{"formula": "AlInSe3 (11-20)", "sg": "R3c", "case": "10.0 Å thick layer", "xc": "PBEsol", "mean distance to the nearest neighbour [Å]": 2.486, "distance between the film's outermost nuclei [Å]": 9.822, "shortest distance between two atoms [Å]": 2.400}